monoclinic HfSiN2O (space group Cc, no. 9) was studied in MACE-MPA-0 (machine-learned potential), where its minimum optical phonon frequency ω_min at the Γ point (imaginary modes negative) equals 112.2 cm-1.

orthorhombic ordered In0.5Al0.5P0.5As0.5 (space group Pmm2, no. 25) (at the lattice parameters of InGaPAs) was studied in MACE-MPA-0 (machine-learned potential), where its minimum optical phonon frequency ω_min at the Γ point (imaginary modes negative) equals 86.31 cm-1.

trigonal ordered Mg0.25Zn0.75S0.5Se0.5 (space group P3m1, no. 156) (-2.25% [0001] uniaxial strain) was studied in DFT (PBE), where its minimum optical phonon frequency ω_min at the Γ point (imaginary modes negative) equals 43.54 cm-1.

tetragonal FePdNi6 (space group P4/mmm, no. 123) was studied in PET-OMat-S (machine-learned potential), where its minimum optical phonon frequency ω_min at the Γ point (imaginary modes negative) equals 129.6 cm-1.